DFT results

TaVC in P3m1
functional: r²SCAN
electrons per atom (filled shells, Ta 5d): 3.9
band centre from the Fermi level (filled shells, Ta 5d): -3.04 eV
electrons per atom (filled shells, V 3d): 3.8
band centre from the Fermi level (filled shells, V 3d): -2.30 eV
electrons per atom (filled shells, C 2p): 3.3
band centre from the Fermi level (filled shells, C 2p): -4.64 eV